Calculated properties

* adsorbed Au monomer at a type-B step (triangular microfacet) on Ag(111): transition-state theory on RPBE with r2SCAN+rVV10's prefactor (remark: the same calculation in r2SCAN+rVV10 missed its lab check on barriers; only a scale, as the barrier is under 3 kT) intralayer hop rate per path on the terrace, 100 °C 1e+11 s⁻¹, intralayer hop rate per path on the terrace, 250 °C 2.1e+11 s⁻¹, intralayer hop rate per path on the terrace, 400 °C 3e+11 s⁻¹